Computed values

Crystal, Case, Theory, Work function Φ [eV]
bare TiN(100) slab, "inhibitor layer of acetone (bound by acetone → C3H5O* + ½ H2), 1.78 nm² slab cell, inhibitor loading 0.6 molecules/nm²", r2SCAN+rVV10, 2.95
W(110) with a (2×1) overlayer of 0.5 ML O in threefold hollow sites, "full inhibitor layer of aniline (bound by aniline → C6H6N* + ½ H2), 1.70 nm² slab cell, inhibitor loading 3.5 molecules/nm²", r2SCAN+rVV10, 3.99